Calculated properties

optB88-vdW//rev-vdW-DF2 run on the reaction MoO(PhEt)* → Mo(PhEt)* + O* on Mo(110), PhEt: ethylbenzene (remark: this method puts whole depositions too far uphill) finished: reaction energy with each species adsorbed separately = -0.18 eV
rev-vdW-DF2//r²SCAN+rVV10 run on Ru(0001) with a terrace F coverage of 4.0 nm⁻², etch step *RuF5 + *F → RuF6(g) (the Ru is an adatom, and takes F from the terrace), 1.01 nm² cell (remark: not checked against measurements; the open-shell product is less sure) finished: reaction energy to the separated products = 5.47 eV, ΔE_des of the volatile product from its most stable adsorbed configuration located = 4.22 eV